DFT results

We ran optB88-vdW on the (010) surface of HfO2 (space group P21212) (7.7 Å film) and found that its theoretical energy band gap is 2.23 eV. As measured, bulk HfO2 (phase not stated) has a band gap of 5.5 eV (approximate).

We ran HSE06@PBE on orthorhombic Nb$_{4}$CaSrLi$_{4}$O$_{14}$ (space group Amm2) and found that its theoretical energy band gap is 3.95 eV.